S on O's site near the interface of amorphous HfO2 on monolayer WS2 (1.3 Å into the amorphous HfO2 from interface 1, at a site bonded to 3 Hf) was studied in HISS (remark: one site in one model; a metastable level in HSE06; includes a wider rearrangement of the stack; the same calculation in HSE06 missed its lab check), where its trap energy above the valence band of 1L WS2, +2/+1 transition equals 1.23 eV.